* thermal ALD of W on W(110) from Cp2WH2, then H2, doses: 10 Pa for 2 s then 100 Pa for 10 s, with 5 s purges: a mean-field microkinetic model on RPBE//rev-vdW-DF2 (worse than guessing on published processes) (remark: this model missed its lab check; the precursor already loosens a ligand as it lands; the model has no sink for the precursor's carbon, so any that stays limits growth; no growth of W, with solid WC favoured; that may be false, as this functional puts deposition too far uphill) net growth per cycle of tungsten at a deposition temperature of 300 °C 0.00 atoms/nm²